First-principles data

| formula | space group | theory | remark | formation enthalpy [eV atom⁻¹] |
|---|---|---|---|---|
| trigonal Hf3S6Se4Zr2 | P3m1, no. 156 | LDA | doubtful: it includes the strain energy of another functional's geometry | -1.54 |
| In7P4As2Sb | R3m | PBEsol | - | -0.16 |
| La2RuAg | P21/m | PBEsol | - | -0.24 |
| tetragonal Ga3N4Y | I-42m, no. 121 | optB88-vdW | - | -0.92 |
| cubic OY3Zr | Pm-3m, no. 221 | OFR2 | - | -1.12 |
| trigonal Al3BN3Sb | P3m1, no. 156 | rVV10 | - | -0.66 |
| tetragonal Mo2NTi | P4/nmm, no. 129 | SCAN | - | -0.89 |
| cubic MoNbTaW | F-43m, no. 216 | r2SCAN | - | -0.11 |